Computed values

crystal & symmetry & lab value & method & formation energy per atom [eV/atom] \\
\hline
Ni2PbSb & P-6m2 & - & r²SCAN & -0.10 \\
Co7 Mn6 & R-3m, #166 & - & GGA-PBE & 0.07 \\
Hf1 Rh3 & Pm-3m, #221 & - & r²SCAN & -0.78 \\
Li3Sc3As4 & R-3m & - & r²SCAN & -1.25 \\
Co8 Ga3 Mn3 Sc10 & R-3m, #166 & - & r²SCAN & -0.21 \\
In1 O3 Ta1 & Pm-3m, #221 & - & r²SCAN & -2.29 \\
Mn2RuPd9 & Cmmm & - & r²SCAN & -0.20 \\
Cl3 Cr7 Se9 & P1, #1 & - & r²SCAN & -0.95 \\
Br6 Cu2 Sn1 & R-3, #148 & - & vdW-DF3-opt2 & -0.47 \\
Co2(PO4)(OH) (cobalt hydroxyphosphate) & Cc, #9 & - & r2SCAN+U & -1.76 \\
CoMnF8 & P-1 & - & r²SCAN & -2.18 \\
Fe1 Mn2 O5 Si1 & P-1, #2 & - & r2SCAN+U & -2.19 \\
Ca1 In4 La1 & P63/mmc, #194 & - & r²SCAN & -0.60 \\
Cs3 In1 Sn4 & Cmc21, #36 & - & r²SCAN & -0.33 \\
ZnMn2O4 (zinc manganite) & I41/amd, #141 & formation enthalpy = -1337 kJ/mol (hetaerolite, 298.15 K) & r2SCAN+rVV10 & -2.04 \\
Cu3 K1 S2 & C2/m, #12 & - & HSE & -0.61 \\
Eu2 Ga1 Ir2 Sn3 & Cm, #8 & - & DFT-LDA & -0.66 \\
C2 Ni1 V2 & I4/mmm, #139 & - & r²SCAN & -0.44 \\
Ba2 Bi1 Lu1 O6 & R-3, #148 & - & r2SCANh & -2.67 \\
Ba1 O4 Ru1 & I41/a, #88 & - & r2SCAN+rVV10 & -1.83 \\
NaCoO2 (sodium cobalt oxide) & I-42d, #122 & - & r2SCAN+U & -1.39 \\
BiVO4 (bismuth vanadate) & P21/m, #11 & - & GGA-PBE & -1.88 \\
BaThBr6 & R-3 & - & r2SCAN+rVV10 & -2.12 \\
TlGaS2 (thallium gallium disulfide) & I4/mcm, #140 & - & r2SCAN+rVV10 & -0.74 \\
F3 K1 Ti1 & I4/mcm, #140 & - & r2SCAN+rVV10 & -3.15 \\
Ag6 Ti11 & I4/mmm, #139 & - & r²SCAN & -0.02 \\
MnZrBr6 & R3 & - & r2SCAN+U+rVV10 & -1.47 \\
TlYI4 & P21/c & - & r²SCAN & -1.30 \\
Ti3Ir2Si3 & Cmcm & - & r²SCAN & -0.92 \\
Be1 Lu2 O5 Sr1 & I4/mcm, #140 & - & r²SCAN & -3.46 \\
Pd2OF2 & C2/c & - & r²SCAN & -0.79 \\
Rb3Pt2Sc3S10 & Cm & - & r2SCAN+rVV10 & -1.47 \\